Simulation summary

Compound, Case, Functional, Remark, log10 of the uptake rate ratio of Ru(0001) to AlN at 150 °C, log10 of the uptake rate ratio of Ru(0001) to AlN at 250 °C, log10 of the uptake rate ratio of Ru(0001) to AlN at 350 °C
clean Ru(0001) slab relative to AlN(0001) with NH₃ on one quarter of the topmost Al atoms and NH₂ on all the others, "initial uptake of tricarbonyl(1,3-cyclohexadiene)ruthenium with no inhibitor, p_precursor = 10 Pa", transition-state theory on optB88-vdW//r²SCAN+rVV10 (no better than guessing on published processes), "r2SCAN+rVV10 missed its lab check on sticking probabilities; first steps on ideal surfaces, not a film's selectivity; this approach missed its lab check on selectivity; uptake on Ru(0001) may be too high", 20.4, 17.3, 15.1